Computed values

We ran r²SCAN+rVV10 on Ba₃Bi₂S₄Te₂ (space group R-3m) and found that its vibrational free energy (50 K) is 20 meV/atom, its vibrational free energy (100 K) is 14 meV/atom, its vibrational free energy (200 K) is -14 meV/atom, its vibrational free energy (298 K) is -53 meV/atom, its vibrational free energy (600 K) is -218 meV/atom and its vibrational free energy (1000 K) is -496 meV/atom.
When FeP4 (space group C2221) is calculated with DFT (r2SCAN), the vibrational free energy (50 K) is 62 meV/atom, the vibrational free energy (100 K) is 62 meV/atom, the vibrational free energy (200 K) is 56 meV/atom, the vibrational free energy (298 K) is 42 meV/atom, the vibrational free energy (600 K) is -38 meV/atom and the vibrational free energy (1000 K) is -201 meV/atom.
We ran DFT (r2SCAN) on Ca3AlAs3 (space group Pnma) and found that its vibrational free energy (50 K) is 32 meV/atom, its vibrational free energy (100 K) is 29 meV/atom, its vibrational free energy (200 K) is 11 meV/atom, its vibrational free energy (298 K) is -18 meV/atom, its vibrational free energy (600 K) is -149 meV/atom and its vibrational free energy (1000 K) is -382 meV/atom.
When C₆H₆CuN₅ (space group Pmmn) is calculated with r²SCAN+rVV10, the vibrational free energy (50 K) is 177 meV/atom, the vibrational free energy (100 K) is 174 meV/atom, the vibrational free energy (200 K) is 164 meV/atom, the vibrational free energy (298 K) is 148 meV/atom, the vibrational free energy (600 K) is 75 meV/atom and the vibrational free energy (1000 K) is -63 meV/atom.